{"compound": "amorphous InGaZnO_x (In/Ga/Zn molar ratio 2/1/1)", "system": "O atom (neighbours Ga at 1.90 Å (which has 4 O), In at 2.11 Å (5 O), In at 2.21 Å (6 O), Zn at 2.25 Å (5 O); 3.72 Å from the defect) at an O vacancy (charge 0; the missing O was bonded to 2 In, 1 Ga and 1 Zn; nearest metals Ga at 2.2 Å, Zn at 2.2 Å, In at 2.3 Å, In at 2.6 Å and In at 3.0 Å)", "method": "LAK with a full core hole on r2SCAN geometries", "remark": "such values missed their lab check; a learned potential made the glass; includes a lasting rearrangement of the glass", "change in oxygen K-edge X-ray absorption onset energy from that of the same atom without the defect [eV]": 0.36, "O K-edge XAS spectral centroid relative to that of the same atom in the absence of the defect [eV]": -0.12}
{"compound": "ZrCl4 on α-cristobalite SiO2 (101) with 4.9 NH2 per square nanometre", "system": "coverage 0.61 per nm², intact", "method": "r2SCAN+rVV10", "remark": "not checked against measurements; the surface is metastable, as it has a lower form", "E_ads (negative for stable adsorption) [eV]": -1.70}
{"compound": "TiN", "space_group": "Fm-3m, #225", "system": "ordered Cr-for-Ti substitution (1 per 8 Ti sites), neutral Ti7CrN8 cell of symmetry Fm-3m, in tension along [100], other stresses relaxed", "method": "GGA-PBEsol", "remark": "not checked against measurements; earlier instabilities weren't tested; the pure host has one before its peak", "tensile σ_ideal (first true-stress peak) [GPa]": 30.3, "nominal tensile strain at the stress maximum [%]": 17.5, "Δσ_ideal/σ_ideal(pure host) [%]": -14.6}
{"compound": "a (100) superlattice of rutile TiO2 and SnO2", "system": "7 and 1 cation planes in turn, stress-free, space group P2, the ideal rutile cell's axes", "method": "GGA-PBEsol", "remark": "the same calculation in r2SCAN+rVV10 missed its lab check; the rutile cell can't hold a distortion that may lower it; functionals disagree on whether it's polar; the cell is polar, so this may be a frozen ferroelectric's response; undoped rutile TiO2 comes out much too soft", "soft-mode frequency (E ∥ a) [cm^-1]": 168, "soft-mode frequency along the b axis [cm^-1]": 136, "soft-mode frequency ωs in the c direction [cm^-1]": 77, "fraction of the a-axis ionic permittivity due to the soft mode": 0.15, "soft-mode fraction of the ionic dielectric constant along b": 0.90, "relative contribution of the soft mode to the lattice dielectric constant along c": 0.60}
{"compound": "Be/Hf co-substituted wurtzite GaN with cation-site fractions of 25% Be and 25% Hf", "system": "stress-free, one quasi-random Ga24Be12Hf12N48 cell, uniform polarization reversal through the layered hexagonal structure", "method": "HSE06 on r2SCAN+rVV10 geometries", "remark": "not checked against measurements", "polarisation switching barrier [meV per formula unit]": 218.8}
{"compound": "the aqueous cleavage of the Zr-N bond of ZrF3-NHZr(OH)3 (a cluster model of the oxidised surface of a nitride of Zr) by HF with H3O⁺", "system": "3 further explicit waters, etchant at 1 mol/L, its parts already together, a path on which the metal first binds the new group", "method": "ωB97M-V/C-PCM//B3LYP-D4", "remark": "this method missed its lab check; includes the metal's uptake of water; the metal may hold too few waters; forms with a further bridge, which can be much lower, were left out", "ΔG of TS2 vs. separated reactants (Zr–N cleavage, 25 °C) [kJ mol⁻¹]": -239.6, "relative free energy of the product complex (PC) at 25 °C, with the sum of the isolated reactants set to zero [kJ mol⁻¹]": -360.4}
{"compound": "clean Si0.5Ge0.5(100)-p(2×2) with buckled dimers", "system": "Cl atom (bonded to Al, and to Si of the surface) of intact adsorbed AlMe2Cl, coverage 0.82 per nm²", "method": "r2SCAN on r2SCAN+rVV10 geometries", "remark": "one random arrangement of the alloy; at best metastable, as a reacted form is lower", "Bader effective charge of chlorine in the ground state [e]": -0.81, "q_Bader(Cl) with the core hole (hole charge included) [e]": -0.09, "Bader electron gain ΔN of the adsorbate in response to core ionization (overestimates the transferred charge)": 0.25}
{"compound": "orthorhombic Si2CN4", "space_group": "Aea2, #41", "system": "Ru_C", "method": "r2SCAN with HSE06 band edges", "remark": "less sure for a partly filled d or f shell; an unsure finite-size correction; the carriers may be the host's own; a charge may not be stable; the host's gap may be too narrow", "charge-state transition level (3-/2-) referenced to the VBM [eV]": 5.09, "charge-state transition level (3-/2-) under the CBM [eV]": 0.68, "charge-state transition level (4-/3-) referenced to the VBM [eV]": 5.47, "charge-state transition level (4-/3-) under the CBM [eV]": 0.31}
{"compound": "amorphous Ta2O5 with 4.7 OH per nm²", "system": "O atom (bonded to C, and to Ta of the surface) of intact adsorbed acetic acid, coverage 0.79 per nm²", "method": "r2SCAN+rVV10", "remark": "one small patch, and a learned potential made the glass; the surface is metastable, as it has a lower form; at best metastable, as a reacted form is lower", "internuclear distance of the oxygen-carbon bond [Å]": 1.24, "interatomic distance of the O-Ta bond (adsorbate to substrate) [Å]": 2.27, "height above the topmost non-hydrogen atom of the adsorbate-free surface [Å]": -1.8}
{"compound": "amorphous In-Ga-Zn oxide (In:Ga:Zn = 2:1:2)", "system": "Ga atom (bonded to 4 O; to 5 O without the defect; 2.86 Å from the defect) at interstitial H (charge +1; as a hydroxyl; nearest metals Zn at 2.3 Å, Ga at 2.5 Å, Zn at 2.5 Å, In at 2.7 Å and Ga at 2.9 Å)", "method": "HSE06 on r2SCAN geometries", "remark": "such values missed their lab check; a learned potential made the glass; the sign means little, as η is near 1", "nuclear quadrupole coupling constant C_Q of ⁷¹Ga [MHz]": 15.5}
{"compound": "MgSiO3 glass", "system": "reaction Mg-O + NH3 → Mg-NH2 + H-O of one molecule with one Mg-O bond, at one 1.96 Å bond picked as typical, with the attacked Mg bonded to 4 O, and the leaving O to 1 Si and 3 Mg at angles of 90°, 95° and 156° to the bond", "method": "PBE0-D3(BJ) on r2SCAN+rVV10 geometries", "remark": "not checked against measurements; a learned potential made the glass; other bonds change too; the search is unsure in glasses with a metal", "encounter complex energy relative to the infinitely separated molecule and glass [eV]": 0.64}
{"compound": "elementary step SiCl2F2* → SiCl2F* + F* at the Co/Si-terminated (110) surface of CoSi2", "method": "harmonic transition-state theory on rev-vdW-DF2", "remark": "this method missed its lab check on barriers; DFT didn't follow the whole path", "log10 k_fwd (s⁻¹) at 200 °C": 2.9, "log10 k_fwd (s⁻¹) at 300 °C": 4.5, "log10 k_fwd (s⁻¹) at 400 °C": 5.6, "log10 of the reverse rate coefficient in s⁻¹ per surface site at 300 °C, for unit coverages of the reacting species": -0.3, "log10 of the reaction probability per incident gas molecule at 300 °C": -8.9}
{"compound": "clean NiSi(010) slab (Miller indices referred to the Pnma cell with b shortest)", "system": "C atom (bonded to H and 2 C, and to Si of the surface) of intact adsorbed RuCp2, coverage 0.89 per nm²", "method": "r2SCAN ΔSCF on r2SCAN+rVV10 geometries", "remark": "not checked against measurements; the thin slab distorts; the surface is metastable, as it has a lower form; partly dissociated, with a bond stretched by over 18%", "vacuum-referenced C 1s binding-energy shift (work function of the adsorbate-free surface added) vs. C bonded to H, 2 C and Ru in gas-phase bis(cyclopentadienyl)ruthenium [eV]": -1.03, "initial-state part of the C 1s shift (relative to C bonded to H, 2 C and Ru in gaseous RuCp2, after adding the adsorbate-free surface's work function) [eV]": 1.10, "final-state (screening) part of the C 1s shift (relative to C bonded to H, 2 C and Ru in gaseous RuCp2, after adding the adsorbate-free surface's work function) [eV]": -2.13}
{"compound": "amorphous W50Si20N30 with one added Pt atom", "system": "relaxed from the largest voids, mean over sites", "method": "PBEsol on r2SCAN geometries", "remark": "the same calculation in r2SCAN missed its lab check; a learned potential made the glass; single hops understate the barrier to diffusion", "Em of the easiest single hop [eV]": 1.57, "solution energy at the transition state of the lowest-barrier hop (bulk Pt reference) [eV]": 1.34}
{"compound": "solid C15H39N4SbSi3 (SMILES C[Si](C)(C)[N]1CCN2CC[N]([Si](C)(C)C)[Sb]1[N]([Si](C)(C)C)CC2)", "system": "molecular crystal, space group R-3, 2 formula units per primitive cell", "method": "rev-vdW-DF2", "remark": "this method missed its lab check on differences between like compounds; probably too high, as the crystal has no thermal expansion or disorder", "Δ_subS at 298 K and 1 bar [J/(mol K)]": 255}
{"compound": "Y2Si2O7 glass", "system": "one H2 molecule, at one cell's bottleneck, in a ring of 3 Y, 3 Si and 6 O atoms, centred 1.97 Å from the nearest atom of the undisturbed glass, closest contact H to O 1.90 Å, at the transition state", "method": "r2SCAN+rVV10", "remark": "a learned potential made the glass", "q_Bader(molecule) [e]": -0.02, "bond length r of the molecule [Å]": 0.740, "max. glass-atom displacement [Å]": 0.24, "glass strain energy [eV]": 0.26}
{"compound": "cubic BN", "space_group": "F-43m, #216", "system": "V_B-mediated Mg_B diffusion, path: the lowest for long-range travel, charge -4", "method": "r²SCAN", "remark": "the pair may not be bound; a rival form or path lies close; not checked against measurements", "migration barrier at a hydrostatic volumetric strain of -1.5% [eV]": 3.213, "migration barrier at a hydrostatic volumetric strain of +1.5% [eV]": 3.163, "lowest migration barrier over all orientations under -2% biaxial strain in the (001) plane [eV]": 2.864, "lowest migration barrier over all orientations under +2% biaxial strain in the (001) plane [eV]": 2.903, "lowest migration barrier over all orientations with uniaxial stress along [110] giving -1% strain [eV]": 3.099, "lowest migration barrier over all orientations with uniaxial stress along [110] giving +1% strain [eV]": 3.062}
{"compound": "pristine GaN(10-10)", "system": "ordered monolayer of the carboxylic acid C12H24O3 (R-COOH → RCOO* + H*, R = 11-hydroxyundecyl, H* on a surface anion)", "method": "r2SCAN+rVV10 on rev-vdW-DF2 geometries", "remark": "not checked against measurements; a small difference, which magnifies errors", "grafting energy per additional molecule between grafting densities of 2.43 and 3.04 nm⁻² (negative = favourable) [eV]": -4.6, "grafting energy per additional molecule between grafting densities of 3.04 and 4.06 nm⁻² (negative = favourable) [eV]": -3.3}
{"compound": "isolated Ta adatom on Mg(0001)", "method": "r2SCAN+rVV10", "adatom–surface-atom exchange energy [eV]": -2.627}
{"compound": "orthorhombic RhSi", "space_group": "Pnma, #62", "system": "interstitial chlorine diffusion, at rest Cl takes a site of Si and pushes that atom out", "method": "r²SCAN", "remark": "not checked against measurements; the small cell strains the saddle, raising its energy; one hop wasn't confirmed by a DFT saddle, so a barrier may be higher", "migration energy Em along [010] excluding zero-point energy [eV]": 1.21, "energy barrier to diffusion along [010] with zero-point correction [eV]": 1.19}
{"compound": "trigonal V2N", "space_group": "P-31m, #162", "system": "Zn_i", "method": "r²SCAN", "net Bader charge of zinc [e]": -0.94, "local magnetic moment on Zn [μB]": 0, "defect relaxation volume [Å^3]": 16.9, "shortest zinc-vanadium distance [Å]": 2.23}
{"compound": "bare TiO2(110) in the rutile structure", "system": "ordered monolayer of the phosphonic acid C10H6F17O3P (R-PO(OH)2 → RPO3H* + H*, R = 1H,1H,2H,2H-perfluorodecyl, H* on a surface anion), 3.49 molecules per nm², 2 per cell", "method": "optB88-vdW on rev-vdW-DF2 geometries", "remark": "not checked against measurements; sensitive to the slab's thickness", "energy of reaction per attached molecule starting from the unfunctionalised substrate and the gas (negative if downhill) [eV]": -3.33}
{"compound": "a-In-Ga-O (cation ratio In:Ga = 1:1)", "system": "O atom (bonded to 2 In and 1 Ga; 3.03 Å from the defect) at an O vacancy holding one H (charge +1; as H on metal; the missing O was bonded to 2 In and 2 Ga; nearest metals Ga at 2.1 Å, In at 2.2 Å, Ga at 2.4 Å, In at 2.9 Å and In at 3.4 Å)", "method": "r²SCAN", "remark": "such values missed their lab check; a learned potential made the glass; the structure isn't a minimum in HSE06", "oxygen-17 quadrupolar coupling C_Q [MHz]": 6.41, "ηQ": 0.15}
{"compound": "gaseous Nb(OMe)", "system": "name: methoxoniobium", "method": "G0W0@ωB97X-D3(BJ)//ωB97X-D3(BJ)", "remark": "not checked against measurements", "BE of occupied level 7 (levels counted from the highest, degeneracies grouped) [eV]": 15.3, "BE of occupied level 8 (levels counted from the highest, degeneracies grouped) [eV]": 15.5, "BE of occupied level 9 (levels counted from the highest, degeneracies grouped) [eV]": 21.8, "BE of occupied level 10 (levels counted from the highest, degeneracies grouped) [eV]": 29.8, "BE of occupied level 11 (levels counted from the highest, degeneracies grouped) [eV]": 37.8, "BE of occupied level 12 (levels counted from the highest, degeneracies grouped) [eV]": 39.3}
{"compound": "O vacancy near the Al2O3/In-terminated InP(001) interface", "system": "0.7 Å into the amorphous Al2O3 from interface 2, the lower cation-terminated (001) face of InP against Al2O3, at a site bonded to 2 Al + 1 In", "method": "HSE", "remark": "one site in one model; a metastable level; a lower structure may be missing; this method missed its lab check", "energy of the +2/+1 transition level relative to the valence-band edge of InP [eV]": 0.42, "thermodynamic transition level (+2/+1), energy below the conduction band edge of InP [eV]": 0.90, "+2/+1 CTL referenced to the VBM of amorphous Al2O3 [eV]": 1.76, "CTL (+2/+1) depth below the a-Al2O3 CBM [eV]": 3.68}
{"compound": "triclinic ordered GeSe0.25S0.75", "space_group": "P-1, #2", "system": "Na_i, an ordered alloy", "method": "DD-RSH-CAM", "remark": "the carriers may be the host's own; a lower state may be missing; a further charge may be stable; this method missed its lab check", "only thermodynamically stable charge state [e]": 1}
{"compound": "Al(CH3)2Cl adsorbed on Al-terminated RuAl(100) precovered with 16.7 O per nm²", "system": "1.07 nm² cell", "method": "optB88-vdW//rev-vdW-DF2", "remark": "the same calculation in rev-vdW-DF2 missed its lab check on clean surfaces; the surface itself rearranges; the layer rearranges into a lower form than its reference; it may split as it lands; the layer has a lower arrangement that the search missed", "adsorption energy (negative values indicate binding) [eV]": -2.81}
{"compound": "Si", "system": "(Se_Si + Pt_Si) complex, net spin 0 μB at charge +2 and 1 μB at charge +1", "method": "HSE", "remark": "such energies were too low in their lab check", "vertical transition energy for radiative electron capture, initial charge state +2 [eV]": 0.72, "E_abs for electron photoemission to the conduction band from q = +1 (vertical) [eV]": 0.98, "vertical photoluminescence energy for hole capture at charge +1 [eV]": 0.16, "vertical excitation energy from the VBM to the defect level, initial charge state +2 [eV]": 0.42}
{"compound": "alpha-Al2O3", "system": "(La_Al + Ga_Al) complex, charge -1, spin 1/2, about C1 symmetry", "method": "PBEsol on HSE06 geometries", "remark": "this charge is never the stable one", "summed spin population Σρ(Al) [electrons]": 0.05, "summed spin population Σρ(Ga) [electrons]": 0.39, "summed spin population Σρ(La) [electrons]": 0.01, "summed spin population Σρ(O) [electrons]": 0.55}
{"compound": "clean AlN(10-10) surface", "system": "C atom (in C4F3; bonded to F and C, and to N of the surface) of reacted hexafluorobutadiene (split into 3 × F (on Al) and C4F3 (on Al and N)), coverage 1.08 per nm²", "method": "r2SCAN ΔSCF on r2SCAN+rVV10 geometries", "remark": "its lab check passed, but had no case like this; other products may be lower; less sure, as electrons probably drifted into a level that the hole pulls down", "binding energy Eb of the carbon 1s level with respect to the vacuum level of the surface without adsorbates (calibrated to one measured line) [eV]": 293.31}
{"compound": "a Si vacancy near the interface of HfO2/SiO2 on Si(110)", "system": "4.4 Å into the Si from interface 1, the upper (110) face of Si against SiO2, at a site bonded to 4 Si", "method": "TASK", "remark": "one site in one model; a nearby site is lower; a lower state of another sort isn't counted; the same calculation in HSE06 missed its lab check", "U_eff (q = +1) [eV]": 0.29, "U_eff (q = 0) [eV]": 0.69, "U_eff (q = -1) [eV]": 0.28}
{"compound": "gas-phase dissociation Hf(OMe)4(thf) → Hf(OMe)4 + THF", "system": "thf: tetrahydrofuran", "method": "ωB97M-V//ωB97X-D3(BJ)", "remark": "not checked against measurements", "D_0 [eV]": 0.59}